Computed values

compound & space group & theory & remark & result & measured \\
\hline
alpha-LiGaO2 & R-3m & r²SCAN & - & crystal density 5.13 g/cm^3; E$_{compound}$ − E$_{competing}$ phases 38 meV/atom; cohesion energy 4.70 eV/atom & LiGaO2 (orthorhombic, Pna21): density 4.17 g/cm³ (single crystal) \\
Hf$_{3}$Cu$_{4}$Si$_{2}$ & P$\bar{6}$2m & r²SCAN & - & minimum site-exchange energy of two unlike atoms 0.92 eV & - \\
SrMg$_{8}$Ag$_{4}$ & I4/mmm & r²SCAN & - & shear modulus 19 GPa; Young's modulus E 51 GPa & - \\
Cs24Cr7O24(AsO4) & P1 & HSE & - & formation energy from the elements -1.7 eV/atom & - \\
Mn$_{2}$CrO$_{4}$ & C2/c & HSE & - & largest local moment 4.02 μ_B; μ$_{0M}$ 0.00 T; min(E$_{non}$-FM) − E$_{FM}$ -47 meV per magnetic atom & Mn2CrO4 (spinel): saturation moment per atom 0.154 μB \\
Ba2VSi2O8 & P4bm & r²SCAN & the magnetic order is undecided & largest local moment 0.70 μ_B; μ$_{0M}$ 0.00 T; min(E$_{non}$-FM) − E$_{FM}$ 0.0 meV per magnetic atom & - \\
Ag$_{8}$Cd$_{3}$HfGe$_{4}$Te$_{12}$Se$_{4}$ & Cm & r2SCAN+rVV10 & - & net magnetization 0.0 μB per atom & - \\
Pd$_{5}$Se$_{4}$(110) surface & I4/m & r²SCAN & - & γ$_{surf}$ 0.3 J/m2 & - \\
Ba$_{3}$U$_{2}$N$_{6}$ & I4/mmm & r²SCAN & - & shear modulus 49 GPa; Young's modulus E 124 GPa & - \\
tetragonal Sr$_{2}$MgTeO$_{6}$ & - & r2SCAN+rVV10 & - & crystal density 5.72 g/cm^3; E$_{compound}$ − E$_{competing}$ phases -73 meV/atom; cohesion energy 5.15 eV/atom & - \\
osarsite (OsAsS) & P2$_{1}$/c & r2SCAN+rVV10 & - & elongation of the equilibrium crystal shape 1.05; ECS flatness 1.014; Wulff area fraction of the main facet family 20 %; area-weighted mean surface energy from the Wulff construction 1.85 J/m2; formation energy at a particle size of 5 nm -0.212 eV/atom; sphericity Ψ of the equilibrium particle shape 0.93 & - \\
TiSiO$_{4}$ & F$\bar{4}$3m & HSE & - & net magnetization 0.0 μB per atom & - \\